Calculated properties

hexagonal C2 Cu1 Ga1 Hf4 (P-6m2)
functional: mBEEF
near-Fermi-level density of states (DOS, window half-width ≈ 0.4 eV): 0.468 states/eV per atom

monoclinic In5 Pt4 Rh2 Sn3 (Pm)
functional: r²SCAN
remark: doubtful: the k-mesh, or the interpolation on it, may be too coarse
lattice parameter a: 7.189 angstrom
unit-cell parameter b: 4.209 angstrom

Fe4 Ni5 Pd4, (100)-oriented film, ≈9-Å-thick layer with the outermost Fe substituted by Mn, indices in the ordered crystal's lattice basis
functional: HSE06
calculated band gap: 0.00 eV

tetragonal As1 In1 S4 (I-4), $\mathrm{Ga_{In}}$ center, 1/5 substitution
functional: TM
calculated width of the largest electronic gap close to E$_{F}$: 2.101 eV
calculated HOMO-LUMO gap: 2.101 eV

hexagonal InGaO$_{3}$ (P6$_{3}$/mmc), $\mathrm{Ru_{In}}$ center, 1/6 substitution
functional: optB88-vdW
remark: doubtful: it includes the strain energy of another functional's geometry
energy of substitution: 2.41 eV

NbIrNiZn (I-4m2), Cu substituting for Ni, 1 in 8
functional: r²SCAN
lattice parameter a: 3.912 angstrom
unit-cell edge length c: 7.302 angstrom
average nearest-neighbor distance at the 12-coordinate dopant site: 2.719 angstrom
change in average atomic volume: 0.407 %

tetragonal La1 Mg2 Pd2 (100) (I4/mmm), 4.1 Å thick
functional: PBEsol
near-Fermi-level density of states (DOS, window half-width ≈ 0.2 eV): 0.505 states/eV per atom

triclinic Mg1 Ni1 Zn11 (P-1), $\mathrm{Co_{Zn}}$ center (next to 10 Zn), 1/22 substitution
functional: HSE06
remark: doubtful
energy of substitution: 0.09 eV

L12 CoPt$_{3}$, $\mathrm{Zn_{Co}}$ center, 1/8 substitution
functional: r2SCAN+rVV10
remark: doubtful
net spin magnetic moment per cell: 19.67 μ_B

monoclinic Al1 In1 N2 (Pm), $\mathrm{Si_{N}}$ center (site 3 of 8), 1/16 substitution
functional: HSE06
calculated width of the largest electronic gap close to E$_{F}$: 0.329 eV
calculated HOMO-LUMO gap: 0.102 eV
net spin magnetic moment per cell: 1 μ_B
maximum local spin moment: 0.226 μ_B
measured: Al0.5In0.5N (alloy, wurtzite, P63mc): optical gap = 2.56 eV (film, sputtered on sapphire, degenerate n-type 10^20-10^21 cm-3, Burstein-Moss shifted)

orthorhombic Ca1 Mn1 O1 S1 (Cmc2$_{1}$)
functional: HSE06
remark: not the ground state
volume: 18.6 Å^3/atom

tetragonal Ga4 In1 P5 (100) (I-4m2), 7.8 Å thick
functional: r²SCAN
IP: 5.46 eV